Computed values

r²SCAN gives an O atom (bonded to 1 Ga and 2 Zn; 2.72 Å from the defect) at interstitial H (charge -1; as H on metal; nearest metals Zn at 1.8 Å, Ga at 1.8 Å, In at 2.1 Å, In at 2.7 Å and Zn at 3.1 Å) in InGaZnO₄ in the amorphous state (remark: such values missed their lab check; a learned potential made the glass; usually not the lowest form at this charge; the sign means little, as η is near 1) a C_Q (e²qQ/h) of ¹⁷O of 4.34 MHz and an electric field gradient asymmetry parameter of 0.91. r2SCAN-D4//ωB97X-D3(BJ) predicts that gaseous GaHMeCl (name: chlorohydrido(methyl)gallium) (remark: this method's mean absolute error is over its lab check's limit) has a vertical ionization energy of 10.07 eV. LAK with a full core hole on r2SCAN geometries gives an O atom (neighbours Zn at 2.00 Å (which has 5 O), In at 2.03 Å (5 O), In at 2.05 Å (4 O); 2.31 Å from the defect) at an O vacancy (charge +2; the missing O was bonded to 2 In and 2 Zn; nearest metals In at 2.1 Å, Zn at 2.6 Å, Zn at 2.6 Å, In at 2.7 Å and Zn at 3.2 Å) in amorphous InZnO_x (In/Zn = 1/3) (smeared by 1 eV, energy axis anchored to the peak position measured for ZnO) (remark: such values missed their lab check; a learned potential made the glass; includes a lasting rearrangement of the glass) an O K-edge onset energy (σ = 0.25 Mb) of 530.71 eV, an E_centroid (O K-edge XAS, 528–548 eV) of 538.39 eV, a position of the 1st of 4 absorption peaks at the O K edge of 532.5 eV, an energy of the 2nd of 4 peaks in the O K-edge XANES of 535.2 eV, an O K-edge absorption peak energy (3rd of 4 peaks) of 538.7 eV and a photon energy of the 4th of 4 absorption maxima at the oxygen K edge of 547.1 eV. ωB97X-D3(BJ) predicts that the reactant-side complex (gas-phase protolysis, InCl₃ + HI → InCl₂I + HCl) (2S+1 = 1) has an entropy difference ΔS vs. free reactants (298 K, 1 bar) of -103.5 J/(mol K) and a Hirshfeld fragment charge (first reactant) of -0.29 e. RPBE + transition-state theory with a kT/h prefactor predicts that a two-Si-backed N dangling-bond trap near Si₃N₄ on polar-face GaN (2.4 Å into the amorphous Si3N4 from interface 2, the N face, (000-1), of GaN against Si3N4, total charge 0, reaction: N• + H2 → N-H + H) (remark: one path at one site in one model; the released atom ends up bonded, not free; not checked against measurements) has a log10(k_forward [s⁻¹]), ZPE included, at 125 °C of 3.9 and a log10(k_forward [s⁻¹]), ZPE included, at 400 °C of 7.8. harmonic transition-state theory on r2SCAN+rVV10//rev-vdW-DF2 predicts that SiHCl₃* → SiHCl₂* + Cl* on the Si-terminated CoSi₂(111) surface (remark: the same calculation in rev-vdW-DF2 missed its lab check on barriers) has a log10(k1/s⁻¹), forward step, T = 200 °C of 1.8, a log10(k1/s⁻¹), forward step, T = 300 °C of 3.7, a log10(k1/s⁻¹), forward step, T = 400 °C of 5.0, a log₁₀(k_−1/s⁻¹), reverse step, per site with θ = 1 for each reacting adsorbate, T = 300 °C of -4.2 and a log₁₀ of the surface reaction probability per collision from the gas phase at 300 °C of -9.1. r2SCAN on r2SCAN+rVV10 geometries predicts that a surface Si atom (bonded to 3 Si, and to O of the adsorbate; 0.4 Å below the adsorbate-free surface's top heavy atom) beside reacted CF3COOH (split into C2F3O2 (on Si) and H (on Si)) on bare Si(100), with buckled dimers (p(2×2)) (coverage 0.85 per nm²) (remark: other products may be lower) has a Si Bader charge (ground state) of 0.78 e and a Q_Bader of Si (final state, incl. core-hole charge) of -0.32 e. CCSD(T)//ωB97X-D3(BJ) predicts that gaseous ReCl3 (name: rhenium trichloride) (remark: not checked against measurements; a ground state's spin is unsure; the ion may have a lower form) has an adiabatic electron affinity of 2.54 eV and a vertical detachment energy of the anion of 3.09 eV. RPBE-D3//r2SCAN+rVV10 predicts that HBr adsorbed on hydroxylated monoclinic HfO2(-111), with 2.3 terminal OH and 2.3 bridging OH per nm² (coverage 0.76 per nm², intact) (remark: not checked against measurements; at best metastable, as a reacted form is lower in r2SCAN+rVV10) has a binding energy to the surface (negative if bound) of -0.50 eV. RPBE//rev-vdW-DF2 gives the reaction cyclo[C(CH2CH3)(SiH3)CHCHCHCH]* → cyclo[C(CH2CH3)(SiH2)CHCHCHCH]* + H* on Ni/Si-terminated NiSi(010) (axes b < a < c) (remark: not checked against measurements) a surface reaction energy ΔE, each adsorbate in its own cell of -0.46 eV. a collision-limit estimate on ωB97M-V//PBE0-D3(BJ) gives the gas-phase reaction ZnCl(NCO) → ZnCl + NCO (remark: not checked against measurements) a maximum possible log10 k∞ at 200 °C, k∞ in s⁻¹ of -28.2, a maximum possible log10 k∞ at 300 °C, k∞ in s⁻¹ of -20.2 and a maximum possible log10 k∞ at 400 °C, k∞ in s⁻¹ of -14.5. RPBE on rescaled rev-vdW-DF2 geometries predicts that S substituting for one Nb atom at a depth of 2.2 Å in Nb(110) (remark: the same calculation in rev-vdW-DF2 missed its lab check on pure metals; a whole plane shifted sideways, so it may depend on the slab's size) has a substitution energy of S for Nb (S referenced to gas-phase H₂S minus H₂, Nb to solid Nb) of 0.11 eV and an energy of segregation from the corresponding site 4.6 Å deep to this site (negative if favorable) of 0.03 eV. HSE06 on r2SCAN geometries predicts that an O atom (bonded to 2 In and 2 Zn at 2.11 to 2.19 Å) in amorphous InZnO_x (In/Zn = 1/2) (pristine structure from quench run 2) (remark: such values missed their lab check; a learned potential made the glass) has a C_Q (e²qQ/h) of ¹⁷O of -3.85 MHz. HSE gives Pt on Si's site in beta-Si3N4 (space group P63/m) (charge -3, spin 1/2, about C1 symmetry, nucleus: Si with 4 N at 1.70 to 1.76 Å, 2.84 Å from the atom with the most spin) a Voronoi atomic spin population ρ of 0.018 electrons, a PAW-sphere s spin population of the atom of -0.001 electrons and an atomic d spin population ρd (PAW sphere) of 0.003 electrons. transition-state theory on rev-vdW-DF2//r2SCAN+rVV10 predicts that chlorotrimethylsilane adsorbed on clean W(110) (10 Pa gas pressure, 1.13 nm² cell) (remark: this method missed its lab check on desorption) has a base-10 logarithm of the equilibrium fractional coverage of the intact adsorbate at 250 °C, without reactions of -6.1. r2SCAN ΔSCF gives a complex of an interstitial O atom and As incorporated on the Si sublattice in 4H-silicon carbide (4H polytype, charge +1, on the Si site with 4 C at 1.88 to 1.89 Å and the C site with 4 Si at 1.88 to 1.90 Å, atom: C with 1 O at 1.38 Å, 2 Si at 1.85 to 1.89 Å and 1 As at 1.89 Å, 1.4 Å from the defect) (remark: such values missed their lab check) a C 1s XPS chemical shift vs. the equivalent site in the defect-free crystal of 2.21 eV, a C 1s XPS chemical shift vs. the mean of all carbon sites in the defect-free crystal of 2.19 eV, an initial-state C 1s binding-energy shift with respect to the corresponding site in the pristine crystal of 2.12 eV and a final-state contribution to the C 1s core-level shift relative to the same site in the perfect crystal of 0.09 eV. rev-vdW-DF2 gives CH₃CH₂CH₃ on Co(0001) (remark: this method missed its lab check) a ΔE_ads (negative for stable adsorption) of -0.34 eV and an energy of formation from CH₄(g) and H₂(g) of 0.99 eV. transition-state theory on rev-vdW-DF2//r2SCAN+rVV10 gives MoO2Cl2 adsorbed on a full inhibitor layer of aniline (bound by aniline → C6H6N* + ½ H2; 2.6 per nm²) on clean Mo(110) (10 Pa gas pressure, 1.54 nm² cell) (remark: not checked against measurements; the adsorbed precursor is ionized, so this holds only at about one per cell; with estimated vibrations) a base-10 logarithm of the equilibrium fractional coverage of the intact adsorbate at 400 °C, without reactions of -6.1. r2SCAN+rVV10 gives an inhibitor layer of pivalic acid (bound by tBuCOOH → C5H9O2* + ½ H2) on clean Cu(111) (in-plane cell area 1.48 nm², areal density of 0.7 molecules/nm²) a workfunction of 4.63 eV. HSE06+D3(BJ) + transition-state theory with a kT/h prefactor gives an S vacancy near the interface of amorphous Al₂O₃ on single-layer MoS₂ (1.5 Å into the monolayer MoS2 from interface 1, total charge 0, reaction: the S vacancy + H2 → 2 H on its cations) (remark: one path at one site in one model; a lower spin state wasn't relaxed; not checked against measurements) a log10(k_forward [s⁻¹]), ZPE included, at 125 °C of 6.0, a log10(k_forward [s⁻¹]), ZPE included, at 400 °C of 9.1, a log10(k_rev/s⁻¹) with zero-point energy correction at 125 °C of -0.1 and a log10(k_rev/s⁻¹) with zero-point energy correction at 400 °C of 5.4. B2GP-PLYP-D3(BJ)//ωB97X-D3(BJ) gives electron-impact ion-pair formation from gas-phase PtO(OH)₂ giving Pt(OH)₂⁺ and O⁻ (remark: not checked against measurements; a ground state's spin is unsure) a 0 K thermochemical limit for the reaction of 11.58 eV. optB88-vdW//r2SCAN+rVV10 gives the reaction Ru(EtCp)2 → C14H17Ru* + H* (by C-H scission, and then H2O leaves to the gas; Ru(EtCp)2 = bis(ethylcyclopentadienyl)ruthenium) at a full inhibitor layer of acetylacetone (enol) (bound by Hacac + OH* → C5H7O2* + H2O; 2.8 per nm²) on native cobalt oxide, modelled as wurtzite CoO(0001) with 5.7 bridging OH/nm² (simulation cell cross-section 1.40 nm²) (remark: not checked against measurements; from a constrained structure, not a true saddle; other bonds change too; the highest top is that of the by-product's leaving; the true top may be higher; this method nearly closes the oxide's gap) a TS energy relative to separated reactants of 2.13 eV, an activation energy from the adsorbed state of 3.14 eV and an energy of an earlier top, at which the bonds change (relative to the separated reactants) of 1.45 eV. CCSD(T)//ωB97X-D3(BJ) gives dissociative electron attachment to gas-phase CrO₂Cl(NH₂) yielding O⁻ and CrOCl(NH₂) (remark: not checked against measurements; some of this molecule's thresholds have a large triples correction) a 0 K thermochemical limit for the reaction of 3.60 eV. LDA on r2SCAN+rVV10 geometries predicts that a t-ZrO₂ (001) slab in vacuum (P42/nmc, 6 cation layers) (indices based on a 3.6 × 3.6 × 5.2 Å unit cell, 2×1 in-plane supercell, no adsorbates) (remark: not checked against measurements) has a surface energy σ (mean of both faces) of 1.67 J m-2, an excess energy over the monoclinic bulk crystal (space group P21/c) of 502.8 meV per cation, an energy of the uncleaved crystal above the bulk monoclinic phase (space group P21/c) of 54.7 meV per cation and an absolute electrostatic potential energy difference between the vacuum regions on either side of the slab of 0.00 eV. optB88-vdW//rev-vdW-DF2 predicts that dissociation of adsorbed SiHF₂ into SiF₂* and H* on Si-terminated t-WSi₂(112) (tetragonal) (remark: the same calculation in rev-vdW-DF2 missed its lab check) has an activation energy from the adsorbed reactant of 0.68 eV. optB88-vdW//rev-vdW-DF2 gives *Ru(CH₂CHCH₂)₂ + *O → *Ru(CH₂CHCH₂)(CH₂CHCH) + *OH on Ru(0001) (remark: this method puts whole depositions too far uphill) a surface reaction energy ΔE, each adsorbate in its own cell of 0.15 eV. ωB97M-V//r2SCAN+rVV10 predicts that the reaction Mo(NMe2)3* + H2 → MoH(NMe2)2* + HNMe2 on amorphous SiO2 with 4.1 OH per nm², carrying the product of O-H* + Mo(NMe2)4 → O-Mo(NMe2)3* + HNMe2 (1.45 nm² cell) (remark: not checked against measurements; one patch of a glass that a learned potential made; the slab has a lower form) has an energy change of reaction from isolated reactants to adsorbed products of -0.06 eV. optB88-vdW//rev-vdW-DF2 gives the reaction CCHCHCHCHC* → CCHCHCHCC* + H* on Ir(111) precovered with 5.8 O per nm² (1.03 nm² cell) (remark: not checked against measurements) a surface reaction energy ΔE, each adsorbate in its own cell of 0.47 eV. r²SCAN gives an interstitial Mn atom in TiAlN₂ (space group I4₁/amd) (alloy with an ordered atomic arrangement) a Bader charge on Mn of -0.17 e, a local magnetic moment on Mn of 1.58 μ_B, a defect relaxation volume of 20.2 Å^3, a nearest Mn–N separation of 1.84 Å, a nearest Mn–Al separation of 2.13 Å and a nearest Mn–Ti separation of 2.28 Å. LAK on r2SCAN geometries predicts that an O atom (bonded to 3 In and 1 Zn; 3.66 Å from the defect) at interstitial H (charge +1; as a hydroxyl; nearest metals In at 2.6 Å, In at 2.6 Å, Ga at 2.7 Å, In at 3.1 Å and Zn at 3.2 Å) in amorphous In-Ga-Zn oxide (In:Ga:Zn = 10:1:1) (remark: such values missed their lab check; a learned potential made the glass; the sign means little, as η is near 1) has a C_Q (e²qQ/h) of ¹⁷O of -1.74 MHz. PBE0-D3(BJ)/SMD//B3LYP-D4 with no outer waters and a literature proton hydration energy predicts that [Sn(OH)₄(H₂O)₂](aq) + HSO₄⁻(aq) + H⁺(aq) ⇌ [Sn(SO₄)(OH)₂(H₂O)₃](aq) + H₂O (ligand, in any protonation state: sulfate) (remark: not checked against measurements, and ωB97M-V/SMD's mean absolute error on binding constants is 8.1 log units) has a log K at 25 °C of 6.2. scalar-relativistic r2SCAN gives the isolated neutral Li–Hg diatomic system (unrestricted formalism, lowest electronic state obtained) a net unpaired electron count at an internuclear distance of 1.5 Å of 1, a net unpaired electron count at an internuclear distance of 1.6 Å of 1, a net unpaired electron count at an internuclear distance of 1.8 Å of 1, a net unpaired electron count at an internuclear distance of 2 Å of 1, a net unpaired electron count at an internuclear distance of 2.2 Å of 1 and a net unpaired electron count at an internuclear distance of 2.4 Å of 1.